DFT results

Calculations on Sn₃TiS₈ (space group R-3m) with DFT (PBE) yield a hole effective mass (harmonic mean over directions) of 0.998 m0, a VRH shear modulus G of 23.22 GPa, a Young's modulus E in the Hill approximation of 57.85 GPa, an elastic constant C11 of 69.80 GPa and an elastic constant C12 of 21.21 GPa.